Computed values

compound  space group  functional  net magnetization [μB per atom]
K3Mn2P2F  P4/nmm, No. 129  r2SCAN  0.0